crystal & space group & system & method & remark & net magnetic moment [μB/atom] & measured \\
\hline
hcp Co & P63/mmc & (0001) surface, 6.0 Å film & PBEsol+SOC & - & 1.62 & - \\
MgMnBr6 & P-1 & - & r²SCAN & - & 0.38 & - \\
Ni₅Al (101̄0) & P6̄2m & 14.9 Å thick film & r2SCAN+rVV10 & - & 0.38 & - \\
FeGeO₃ clinopyroxene (110) & C2/c & 13.0 Å thick film & HSE06 & - & 0.80 & - \\
NiV₂O₆ (010) & Amm2 & 8.0 Å thick film & r²SCAN & - & 0.22 & - \\
Co₁₂CuPd₃ & P6̄m2 & - & PBEsol & - & 1.27 & - \\
RbCrVCl₆ & P312 & - & r2SCAN+rVV10 & - & 0.67 & - \\
Hf₂CrN₃ & I4/mmm & - & HSE06 & - & 0.50 & - \\
Np₄As₃P & Im3̄m & - & LDA (VWN) & - & 1.91 & - \\
IrCo₂Ni (112̄0) & P6̄m2 & 5.2 Å thick film & HSE03 & - & 1.55 & - \\
NpCu₂Ge₂ (100) & I4/mmm & 6.0 Å thick film & PBEsol & - & 0.88 & - \\
Co₄Ga₃Ge & P4/mmm & - & LDA & - & 0.15 & - \\
La₂RuFeSi₄ (010) & Amm2 & 6.3 Å thick film & PBEsol & - & 0.12 & - \\
RuCo₄Al₅ & - & (101) surface slab, ~11 Å thick ({510} of the parent cubic lattice), outermost Al replaced by Ge & r²SCAN & - & 0.28 & - \\
CoPdNi₄ (112̄0) & P3m1 & 5.1 Å thick film & HSE06 & doubtful: the run may have ended in a false, metastable or unconverged electronic or spin state & 1.02 & - \\
La₃Mn₂N₅ (100) & Immm & 3.6 Å thick film & LDA & not the ground state & 0.78 & - \\
Ca3CoMnO6 & R-3c & - & HSE06 & - & 0.55 & - \\
Ir₄Co & - & (0001) surface slab, ~11 Å thick ({111} of the parent cubic lattice), outermost Ir replaced by Ru & r²SCAN & - & 0.36 & - \\
HoCo₂Si₂ & I4/mmm & - & HSE06 & - & 0.81 & - \\
VMnGa (100) & I4mm & 11.8 Å thick film & r²SCAN & doubtful & 0.26 & - \\
Y₃Fe₄Ga₄ (001) & I4̄3m & 10.9 Å thick film & r²SCAN & - & 0.77 & - \\
RuFeSi & Cmcm & - & OFR2 & - & 0.73 & - \\
MgMn₂F₆ (0001) & R3̄ & 20.3 Å thick film & r²SCAN & - & 1.11 & - \\
DyAgCu₄ & I4̄m2 & - & HSE06 & - & 0.88 & DyAgCu4 (AuBe5 type, F-43m): saturation moment per atom 1.47 μB (polycrystal, 4.2 K, extrapolated to infinite field, Faraday magnetization) \\